Calculated properties

We ran PBEsol on orthorhombic Th4Pt2Cd3 (Cmmm, #65) and found that its volume is 26 Å³ per atom.